With LAK, we obtain for TaIr$_{3}$ (space group P6$_{3}$/mmc) (remark: doubtful: it includes the strain energy of another functional's geometry) a formation energy from the elements of -0.8 eV atom⁻¹.